First-principles data

substitutional P on the W site in amorphous W64B20N16, avg. over sites by PBEsol on r2SCAN geometries (remark: not checked against measurements; a learned potential made the glass; some hops don't start from their lowest state; sites were chosen for an easy hop of the host's atom) -> migration barrier into a neighboring W vacancy 0.36 eV
Na on W's site in amorphous WSi2, mean over sites by RPBE on r2SCAN geometries (remark: not checked against measurements; a learned potential made the glass; the glass settled further at some sites; some hops don't start from their lowest state; sites were chosen for an easy hop of the host's atom) -> migration barrier into a neighboring W vacancy 0.93 eV